DFT results

[HSE06//r2SCAN+rVV10] initially bare α-Al2O3(0001), after replacing 2.9 O per nm² by S, reaction O(surface) + H2S(g) → S(surface) + H2O(g), 1.37 nm² cell (remark: not checked against measurements; a rebuilt layer, which a real surface needn't reach): cumulative average reaction energy up to this coverage, starting from zero = 0.52 eV, mean reaction energy between 0.7 nm⁻² and this coverage = 0.12 eV